Calculated properties

compound & symmetry & system & theory & result \\
\hline
tetragonal Ag1 Sn1 & I4/m & - & r2SCAN+D3(BJ)-ATM & calculated VBM–CBM gap 0.00 eV \\
trigonal Cs1 H1 Na1 P1(11-20) slab & P3m1 & slab thickness = 20.3 Å & r2SCAN+D3(BJ) & ionization potential (IP) 2.97 eV \\